Simulation summary

1. GeSe₂Sn (Pmc2₁), +1% axial strain in the [100] direction: PBE mh* (harmonic average over directions) 0.354 m_e
2. titanium oxyfluoride (P4/mmm), P = 6 GPa: PBEsol mh* (harmonic average over directions) 0.515 m_e
3. TiSiC2 (R3m), +0.8% uniaxial strain along [11-20]: GLLB-SC (remark: doubtful) mh* (harmonic average over directions) 1.444 m_e
4. Al3GaSb2As2 (Fmm2), -0.8% biaxial strain in the (001) plane: PBE mh* (harmonic average over directions) 0.132 m_e, strain energy per atom 1.011 meV per atom, ⟨σ∥⟩ (tension positive) -0.739 GPa
5. Al₂LaO₆Y (P4/mmm): PBEsol mh* (harmonic average over directions) 0.803 m_e
6. SiGe (P21/m), +2% biaxial strain in the (001) plane, other dimensions held: GFN1-xTB (tight binding) (remark: doubtful: the gap is so narrow that the bands may be inverted) mh* (harmonic average over directions) 0.166 m_e
7. Bi₂Ge₂SeTe₄ (Cm): WC (remark: doubtful: the gap is so narrow that the bands may be inverted) mh* (harmonic average over directions) 0.103 m_e
8. CaLa₂Se₄ (I4̄2d), keeping the CaLa₂S₄ lattice: PBEsol mh* (harmonic average over directions) 0.601 m_e
9. SnSi7C8 (R3m): GFN1-xTB (tight binding) mh* (harmonic average over directions) 1.571 m_e
10. Cs₂Te₃ (Cmc2₁): r2SCAN mh* (harmonic average over directions) 1.279 m_e
11. AsGa₂P (Cmm2), ε = -3% along [100], all other strain components zero: LDA mh* (harmonic average over directions) 0.153 m_e
12. B₃GaN₂P₂ (Pmm2): PBE+D3(BJ) mh* (harmonic average over directions) 0.352 m_e
13. O₃Sc₄Se₃ (P2/m): PBEsol (remark: doubtful: the gap is so narrow that the bands may be inverted) mh* (harmonic average over directions) 0.993 m_e
14. BrClF₂Pb₂ (P4mm), -3% axial strain in the [100] direction: PBE (remark: doubtful) mh* (harmonic average over directions) 1.573 m_e
15. cubic perovskite barium stannate, -1% axial strain in the [001] direction: revPBE (remark: doubtful) mh* (harmonic average over directions) 1.036 m_e
16. indium(I) iodide, nanosheet: LDA mh* (harmonic average over directions) 0.237 m_e, in-plane ⟨Y2D⟩ 16.01 N/m
17. lithium orthotitanate (Cmcm): LDA (remark: doubtful) mh* (harmonic average over directions) 2.342 m_e
18. S₃Se₃Sn₂Ti (P3m1), +0.8% equibiaxial strain in (0001): PBE+D3(BJ) (remark: doubtful: the gap is so narrow that the bands may be inverted) mh* (harmonic average over directions) 0.711 m_e
19. HfS₈Sn₂Ti (C2/m): r2SCAN (remark: doubtful) mh* (harmonic average over directions) 0.405 m_e
20. cubic potassium borohydride (F4̄3m), -2% axial strain in the [110] direction: PBE mh* (harmonic average over directions) 1.624 m_e, strain energy per atom 0.428 meV per atom, σ_uniaxial (tensile > 0) -0.428 GPa
21. GeO₂Pb (Cm), P = 2 GPa: LDA (remark: doubtful) mh* (harmonic average over directions) 2.562 m_e
22. HgSSe₂V, nanosheet, keeping the HgPSe₂S lattice: PBEsol (remark: doubtful) mh* (harmonic average over directions) 4.705 m_e
23. Al₅InSe₃Te₃, nanosheet, biaxially strained in plane by +2%: LDA mh* (harmonic average over directions) 2.060 m_e, strain energy per atom 6.813 meV per atom, average in-plane stress (tensile positive) 1.579 N/m
24. rock salt lithium chloride, +2% equibiaxial strain in (001): LDA (remark: doubtful) mh* (harmonic average over directions) 1.099 m_e